First-principles data

| Compound | Symmetry | Case | Method | Remark | Result |
|---|---|---|---|---|---|
| alpha-quartz silicon(IV) oxide | - | C<sub>O</sub>-Cu<sub>i</sub>, charge +1, spin 1, about C1 symmetry, nucleus: O with 2 Si at 1.64 to 1.68 Å and 1 Cu at 2.05 Å, 2.6 Å from the atom with the most spin | r2SCAN on HSE06 geometries | the ground state is unsure; in a test radical the isotropic part was over 25% off the all-electron value | isotropic ¹⁷O hyperfine coupling a -25.7 MHz; axial ¹⁷O hyperfine coupling b (A∥ = a + 2b) -6.75 MHz |
| indium gallium zinc oxide | P2/m | V<sub>In</sub>, Ga and Zn ordered in rows, charge -2, spin 1/2, on the In site with 6 O at a mean 2.19 Å, about Cs symmetry, nucleus: O with 1 Zn at 2.02 Å and 2 In at 2.23 Å, with the most spin | r2SCAN on HSE06 geometries | in a test radical the isotropic part was over 25% off the all-electron value | isotropic ¹⁷O hyperfine coupling a -92.2 MHz; axial ¹⁷O hyperfine coupling b (A∥ = a + 2b) -115 MHz |
| baddeleyite (zirconium(IV) oxide) | - | Mg<sub>Zr</sub>, charge -1, spin 1/2, about C1 symmetry, nucleus: O with 2 Zr at 1.99 to 2.02 Å and 1 Mg at 2.14 Å, 2.76 Å from the atom with the most spin | DFT-HSE06 | this charge is never the stable one | isotropic ¹⁷O hyperfine coupling a -3.50 MHz; axial ¹⁷O hyperfine coupling b (A∥ = a + 2b) -4.04 MHz; quadrupole coupling eQVzz/h of ¹⁷O 1.09 MHz; field-gradient asymmetry η 0.15; net spin on the atom (in its Voronoi cell) 0.021 electrons; net s spin on the atom (in its PAW sphere) 0.001 electrons |
| beta-gallium sesquioxide | - | Cu<sub>Ga</sub>, charge 0, spin 1, on the Ga site with 6 O at a mean 2.00 Å, about Cs symmetry, nucleus: O with 2 Ga at 1.84 to 1.94 Å and 1 Cu at 1.97 Å, 1.97 Å from the atom with the most spin, mean of 2 alike | DD-PBE0 on HSE06 geometries | - | isotropic ¹⁷O hyperfine coupling a -31.4 MHz; axial ¹⁷O hyperfine coupling b (A∥ = a + 2b) -15.1 MHz; quadrupole coupling eQVzz/h of ¹⁷O 6.17 MHz; net spin on the atom (in its Voronoi cell) 0.172 electrons |
| monoclinic HfO2 | P21/c | Fe on Hf's site, charge +1, spin 5/2, about C1 symmetry, nucleus: O with 3 Hf at 2.04 to 2.17 Å, 4.01 Å from the atom with the most spin | PBEsol on HSE06 geometries | not a gapped ground state in this method | isotropic ¹⁷O hyperfine coupling a -1.43 MHz; axial ¹⁷O hyperfine coupling b (A∥ = a + 2b) -2.56 MHz; quadrupole coupling eQVzz/h of ¹⁷O 1.14 MHz; net spin on the atom (in its Voronoi cell) 0.078 electrons |
| alpha-aluminum(III) oxide | - | Ge<sub>Al</sub>, charge 0, spin 1/2, about C3 symmetry, nucleus: O with 3 Al at 1.85 to 1.97 Å and 1 Ge at 2.12 Å, 2.12 Å from the atom with the most spin, mean of 3 alike | PBEsol on HSE06 geometries | this charge is never the stable one | isotropic ¹⁷O hyperfine coupling a -50.0 MHz; axial ¹⁷O hyperfine coupling b (A∥ = a + 2b) -9.97 MHz; quadrupole coupling eQVzz/h of ¹⁷O 2.19 MHz; net spin on the atom (in its Voronoi cell) 0.064 electrons |
| wurtzite zinc monoxide | P6<sub>3</sub>mc | N<sub>O</sub>-V<sub>Zn</sub>, charge -2, spin 1/2, about Cs symmetry, nucleus: O with 4 Zn at 1.95 to 2.03 Å, 3.12 Å from the atom with the most spin, mean of 2 alike | DD-PBE0 on HSE06 geometries | - | isotropic ¹⁷O hyperfine coupling a -2.09 MHz; axial ¹⁷O hyperfine coupling b (A∥ = a + 2b) -1.39 MHz; quadrupole coupling eQVzz/h of ¹⁷O 0.69 MHz; net spin on the atom (in its Voronoi cell) 0.005 electrons |
| sinoite (disilicon dinitride oxide) | - | V<sub>N</sub>-V<sub>Si</sub>, charge +1, spin 1, about C1 symmetry, nucleus: O with 2 Si at 1.61 to 1.65 Å, 6.53 Å from the atom with the most spin | r2SCAN on HSE06 geometries | in a test radical the isotropic part was over 25% off the all-electron value | isotropic ¹⁷O hyperfine coupling a -8.63 MHz; axial ¹⁷O hyperfine coupling b (A∥ = a + 2b) -1.82 MHz |
| hafnium zirconate | Pc | Al<sub>Hf</sub>-V<sub>O</sub>, polar orthorhombic phase, Hf and Zr in alternate (001) planes, charge 0, spin 1/2, on the O site with 2 Hf and 2 Zr at a mean 2.19 Å, about C1 symmetry, nucleus: O with 2 Hf at 2.14 to 2.21 Å and 2 Zr at 2.14 to 2.26 Å, 2.21 Å from the atom with the most spin | DFT-HSE06 | - | isotropic ¹⁷O hyperfine coupling a -11.4 MHz; axial ¹⁷O hyperfine coupling b (A∥ = a + 2b) -3.53 MHz; quadrupole coupling eQVzz/h of ¹⁷O -1.43 MHz; field-gradient asymmetry η 0.34; net spin on the atom (in its Voronoi cell) 0.057 electrons; net s spin on the atom (in its PAW sphere) 0.001 electrons |